{"compound": "O-site Cl dopant in amorphous InGaZnO (In/Ga/Zn = 1/1/2)", "method": "HISS", "remark": "a learned potential made the glass; not checked against measurements", "SD over sites of the energy of incorporation from ½Cl2 into an existing oxygen vacancy (charge +2 before, +1 after, Fermi level at the conduction band edge) [eV]": 0.77}
{"compound": "gaseous CoHCl", "system": "name: chlorohydridocobalt", "method": "ωB97M-V//ωB97X-D3(BJ)", "remark": "not checked against measurements", "vertical ionization energy [eV]": 10.85, "ionization energy (adiabatic, cation rearranged) [eV]": 8.47, "vertical EA [eV]": 2.07, "adiabatic electron affinity EA_ad [eV]": 2.09, "VDE of the anion [eV]": 2.12}